Ti<sub>5</sub>VRh<sub>4</sub> (space group P4/mmm, No. 123); DFT-r2SCAN; mean Bader basin volume V<sub>Bader</sub> of Ti: 10.2 Å^3; mean Bader basin volume V<sub>Bader</sub> of V: 16.3 Å^3; mean Bader basin volume V<sub>Bader</sub> of Rh: 20.2 Å^3
CuZnW<sub>2</sub>O<sub>8</sub> (space group P1, No. 1); r2SCAN+U; mean Bader basin volume V<sub>Bader</sub> of Cu: 9.1 Å^3; mean Bader basin volume V<sub>Bader</sub> of Zn: 8.8 Å^3; mean Bader basin volume V<sub>Bader</sub> of W: 8.8 Å^3; mean Bader basin volume V<sub>Bader</sub> of O: 12.1 Å^3
MnTa2O6 (space group P42/mnm); r2SCAN+U; mean Bader basin volume V<sub>Bader</sub> of Mn: 9.7 Å^3; mean Bader basin volume V<sub>Bader</sub> of Ta: 9.0 Å^3; mean Bader basin volume V<sub>Bader</sub> of O: 13.1 Å^3
Sr<sub>3</sub>Hg<sub>2</sub>Sb<sub>4</sub> (space group C2/m, No. 12); r2SCAN+rVV10; mean Bader basin volume V<sub>Bader</sub> of Sr: 20.3 Å^3; mean Bader basin volume V<sub>Bader</sub> of Hg: 28.6 Å^3; mean Bader basin volume V<sub>Bader</sub> of Sb: 40.0 Å^3
ordered CoSe<sub>0.5</sub>S<sub>1.5</sub> (space group P-3m1, No. 164); r2SCAN+rVV10; mean Bader basin volume V<sub>Bader</sub> of Co: 9.2 Å^3; mean Bader basin volume V<sub>Bader</sub> of Se: 20.0 Å^3; mean Bader basin volume V<sub>Bader</sub> of S: 18.4 Å^3
U<sub>2</sub>H<sub>2</sub>Br<sub>3</sub>Cl (space group P3m1, No. 156); r2SCAN+rVV10; mean Bader basin volume V<sub>Bader</sub> of U: 20.3 Å^3; mean Bader basin volume V<sub>Bader</sub> of H: 7.3 Å^3; mean Bader basin volume V<sub>Bader</sub> of Br: 33.9 Å^3; mean Bader basin volume V<sub>Bader</sub> of Cl: 29.5 Å^3
Y<sub>5</sub>AuSn<sub>3</sub> (space group P6<sub>3</sub>/mcm, No. 193); DFT-r2SCAN; mean Bader basin volume V<sub>Bader</sub> of Y: 17.8 Å^3; mean Bader basin volume V<sub>Bader</sub> of Au: 29.0 Å^3; mean Bader basin volume V<sub>Bader</sub> of Sn: 41.7 Å^3
AgSbTe2 (space group P4/mmm); r2SCAN+rVV10; mean Bader basin volume V<sub>Bader</sub> of Ag: 21.1 Å^3; mean Bader basin volume V<sub>Bader</sub> of Sb: 25.6 Å^3; mean Bader basin volume V<sub>Bader</sub> of Te: 32.1 Å^3
Hf2ZrInN (space group P4/mmm); DFT-r2SCAN; mean Bader basin volume V<sub>Bader</sub> of Hf: 17.0 Å^3; mean Bader basin volume V<sub>Bader</sub> of Zr: 16.5 Å^3; mean Bader basin volume V<sub>Bader</sub> of In: 27.2 Å^3; mean Bader basin volume V<sub>Bader</sub> of N: 12.1 Å^3
ZrPdSi<sub>3</sub> (space group P2/m, No. 10); DFT-r2SCAN; mean Bader basin volume V<sub>Bader</sub> of Zr: 14.9 Å^3; mean Bader basin volume V<sub>Bader</sub> of Pd: 20.4 Å^3; mean Bader basin volume V<sub>Bader</sub> of Si: 15.8 Å^3
Hf2Ir2Au (space group P4/mbm); DFT-r2SCAN; mean Bader basin volume V<sub>Bader</sub> of Hf: 12.4 Å^3; mean Bader basin volume V<sub>Bader</sub> of Ir: 21.6 Å^3; mean Bader basin volume V<sub>Bader</sub> of Au: 22.1 Å^3
Cs<sub>4</sub>MnSb<sub>2</sub>Br<sub>12</sub> (space group R-3m, No. 166); r2SCAN+U+rVV10; mean Bader basin volume V<sub>Bader</sub> of Cs: 39.3 Å^3; mean Bader basin volume V<sub>Bader</sub> of Mn: 11.9 Å^3; mean Bader basin volume V<sub>Bader</sub> of Sb: 20.2 Å^3; mean Bader basin volume V<sub>Bader</sub> of Br: 38.3 Å^3
Tl<sub>2</sub>WO<sub>4</sub> (space group P-3m1, No. 164); DFT-r2SCAN; mean Bader basin volume V<sub>Bader</sub> of Tl: 29.8 Å^3; mean Bader basin volume V<sub>Bader</sub> of W: 11.6 Å^3; mean Bader basin volume V<sub>Bader</sub> of O: 17.2 Å^3
C<sub>13</sub>H<sub>12</sub>N<sub>4</sub>O<sub>9</sub>S (space group P-1, No. 2); r2SCAN+rVV10; mean Bader basin volume V<sub>Bader</sub> of C: 9.4 Å^3; mean Bader basin volume V<sub>Bader</sub> of H: 4.0 Å^3; mean Bader basin volume V<sub>Bader</sub> of O: 16.5 Å^3; mean Bader basin volume V<sub>Bader</sub> of N: 10.9 Å^3; mean Bader basin volume V<sub>Bader</sub> of S: 5.5 Å^3
Ca<sub>2</sub>CrRhO<sub>6</sub> (space group P2<sub>1</sub>/c, No. 14); r2SCAN+U; mean Bader basin volume V<sub>Bader</sub> of Ca: 10.9 Å^3; mean Bader basin volume V<sub>Bader</sub> of Cr: 7.0 Å^3; mean Bader basin volume V<sub>Bader</sub> of Rh: 10.4 Å^3; mean Bader basin volume V<sub>Bader</sub> of O: 11.6 Å^3
MoP2O7 (space group P21); r2SCAN+U; mean Bader basin volume V<sub>Bader</sub> of Mo: 10.6 Å^3; mean Bader basin volume V<sub>Bader</sub> of P: 2.8 Å^3; mean Bader basin volume V<sub>Bader</sub> of O: 16.2 Å^3